SnCoFeTa in F-43m, #216 by r2SCAN => NN Fe–Sn separation 2.65 Å, NN Ta–Co separation 2.65 Å, NN Ta–Fe separation 2.65 Å
TiNi5Zn4 in P4/mmm by r2SCAN => NN Ni–Zn separation 2.48 Å, NN Ti–Ni separation 2.60 Å
Hf2NbGa2 in P4/mbm by r2SCAN => nearest-neighbour Ga–Ga distance 2.50 Å, NN Hf–Ga separation 2.69 Å, NN Nb–Ga separation 2.80 Å
IrMoTaTi in F-43m, #216 by r2SCAN => NN Ta–Ir separation 2.73 Å, NN Ta–Mo separation 2.73 Å, NN Ti–Mo separation 2.73 Å